Simulation summary

Compound, Symmetry, Functional, Remark, "E_mix (ref. ScPtCuSn and ScNiCuSn, both F-43m) [meV atom⁻¹]"
Sn2Cu2PtNiSc2, P-4m2, r²SCAN, doubtful: the cell and its end members may not have kept one structure, 1.620